Task: estimate the DD-PBE0 on HSE06 geometries result for Rh_Zr in monoclinic zirconium(IV) oxide [No. 14] (charge -2, spin 1/2, about C1 symmetry, nucleus: O with 3 Zr at 2.08 to 2.15 Å, 2.85 Å from the atom with the most spin) (remark: this charge is never the stable one).
Answer: isotropic ¹⁷O hyperfine coupling a -3.33 MHz, axial ¹⁷O hyperfine coupling b (A∥ = a + 2b) -1.01 MHz, quadrupole coupling eQVzz/h of ¹⁷O 2.05 MHz and net spin on the atom (in its Voronoi cell) 0.005 electrons

Q: What does DD-PBE0 on HSE06 geometries give for the (Y_Al–C_Al) defect complex in alpha-aluminum(III) oxide [No. 167] (charge 0, spin 1/2, about C1 symmetry, nucleus: O with 4 Al at 1.85 to 1.98 Å, 2.5 Å from the atom with the most spin)?
A: The isotropic ¹⁷O hyperfine coupling a is -11.8 MHz, the axial ¹⁷O hyperfine coupling b (A∥ = a + 2b) is -4.00 MHz, the quadrupole coupling eQVzz/h of ¹⁷O is 2.56 MHz and the net spin on the atom (in its Voronoi cell) is 0.025 electrons.

Q: What does r²SCAN on HSE06 geometries give for Ca on Hf's site next to W on Hf's site in monoclinic HfO2 [P21/c] (charge +1, spin 1/2, about C1 symmetry, nucleus: O with 3 Hf at 2.04 to 2.19 Å, 2.8 Å from the atom with the most spin) (remark: this charge is never the stable one; in a test radical the isotropic part was over 25% off the all-electron value)?
A: The isotropic ¹⁷O hyperfine coupling a is -10.3 MHz and the axial ¹⁷O hyperfine coupling b (A∥ = a + 2b) is -9.23 MHz.

Task: estimate the DD-PBE0 on HSE06 geometries result for Cr_Hf in ordered Hf₀.₅Zr₀.₅O₂ [No. 7] (polar orthorhombic phase, Hf and Zr in alternate (001) planes, charge -2, spin 2, about C1 symmetry, nucleus: O with 2 Zr at 1.95 to 2.05 Å and 1 Cr at 2.28 Å, 2.28 Å from the atom with the most spin).
Answer: isotropic ¹⁷O hyperfine coupling a -10.6 MHz, axial ¹⁷O hyperfine coupling b (A∥ = a + 2b) -1.18 MHz, quadrupole coupling eQVzz/h of ¹⁷O 1.00 MHz and net spin on the atom (in its Voronoi cell) 0.051 electrons

Q: What does PBEsol on HSE06 geometries give for the (Cl_O–C_O) defect complex in monoclinic gallium sesquioxide (charge 0, spin 1/2, on the O site with 3 Ga at a mean 1.91 Å and the O site with 4 Ga at a mean 2.01 Å, about Cs symmetry, nucleus: O with 4 Ga at 1.86 to 2.14 Å, 2.79 Å from the atom with the most spin, mean of 2 alike) (remark: this charge is never the stable one)?
A: The isotropic ¹⁷O hyperfine coupling a is -13.5 MHz, the axial ¹⁷O hyperfine coupling b (A∥ = a + 2b) is -6.16 MHz, the quadrupole coupling eQVzz/h of ¹⁷O is -2.88 MHz and the net spin on the atom (in its Voronoi cell) is 0.036 electrons.

Task: estimate the r²SCAN on HSE06 geometries result for the (Ga_Si–Ga_Si) defect complex in alpha-quartz silicon(IV) oxide (charge -1, spin 1/2, about C1 symmetry, nucleus: O with 1 Si at 1.58 Å and 1 Ga at 1.78 Å, 2.91 Å from the atom with the most spin) (remark: in a test radical the isotropic part was over 25% off the all-electron value).
Answer: isotropic ¹⁷O hyperfine coupling a -2.34 MHz and axial ¹⁷O hyperfine coupling b (A∥ = a + 2b) -6.78 MHz

Task: estimate the r²SCAN on HSE06 geometries result for the (V_O–V_O) defect complex in rutile germanium(IV) oxide (charge +1, spin 1/2, about C2h symmetry, nucleus: O with 3 Ge at 1.88 to 1.93 Å, 1.93 Å from the atom with the most spin, mean of 2 alike) (remark: in a test radical the isotropic part was over 25% off the all-electron value).
Answer: isotropic ¹⁷O hyperfine coupling a -2.05 MHz and axial ¹⁷O hyperfine coupling b (A∥ = a + 2b) -0.58 MHz

Task: estimate the DFT-HSE06 result for the (N_O–Cu_Zn) defect complex in zincite (zinc monoxide) (charge +3, spin 1/2, about Cs symmetry, nucleus: O with 1 N at 1.25 Å, 1.25 Å from the atom with the most spin) (remark: may be spin-contaminated).
Answer: isotropic ¹⁷O hyperfine coupling a -45.1 MHz, axial ¹⁷O hyperfine coupling b (A∥ = a + 2b) 43.8 MHz, quadrupole coupling eQVzz/h of ¹⁷O -7.48 MHz, field-gradient asymmetry η 0.26, net spin on the atom (in its Voronoi cell) 0.458 electrons and net s spin on the atom (in its PAW sphere) 0.008 electrons

Task: estimate the DD-PBE0 on HSE06 geometries result for B on Si's site next to Si on Hf's site in HfSiO4 [I41/amd] (charge -2, spin 1/2, about Cs symmetry, nucleus: O with 1 B at 1.54 Å, 1 Si at 1.75 Å and 1 Hf at 2.20 Å, 1.75 Å from the atom with the most spin, mean of 2 alike).
Answer: isotropic ¹⁷O hyperfine coupling a -15.6 MHz, axial ¹⁷O hyperfine coupling b (A∥ = a + 2b) -5.79 MHz, quadrupole coupling eQVzz/h of ¹⁷O 4.81 MHz and net spin on the atom (in its Voronoi cell) 0.030 electrons